When Au2 Ba1 Ge1 [P6_3/mmc, no. 194] (on the lattice of BaNi2Ge) is calculated with HSE06 hybrid DFT, the average DOS within approximately ±0.2 eV of the Fermi level is 0.347 states/eV per atom.